Simulation summary

Sm2NiAs2 (#194)
functional: DFT-r2SCAN
density: 7.77 g/cm³
energy above competing phases: 34 meV/atom
states at Fermi level: 0.25 per eV per atom

ScGe2 (Cmcm)
functional: DFT-r2SCAN
density: 5.72 g/cm³
energy above competing phases: 21 meV/atom
cohesive energy: 4.50 eV/atom
states at Fermi level: 0.37 per eV per atom

La2Co2AlC (Immm)
functional: DFT-r2SCAN
shear modulus: 31 GPa
Young's modulus: 83 GPa

Cu2InS3(010) (#9)
functional: DFT-r2SCAN
surface energy: 0.54 J/m²

Li2CdSnS4 (#31)
functional: DFT-HSE06
lattice thermal conductivity in its best direction at 300 K by the Boltzmann equation in HSE06: 8.15 W/(m K)
rise in the lattice thermal conductivity in HSE06 at 300 K with one isotope of each element: 2.84 %

Rb2SnAs2O6 (P-3m1)
functional: r2SCAN+rVV10
volume: 16.3 Å³ per atom

Al2VO5 (Cmcm)
functional: DFT-HSE06
calculated band gap: 2.23 eV

SrZnGe (#187)
functional: G0W0 from r2SCAN
lifetime of electrons at 2 eV by G0W0: 4.3 fs
inelastic mean free path of electrons at 2 eV by G0W0: 2.72 nm
inelastic mean free path of electrons at 5 eV by G0W0: 1.3 nm
lifetime of holes at 2 eV by G0W0: 2.8 fs
inelastic mean free path of holes at 2 eV by G0W0: 2.0 nm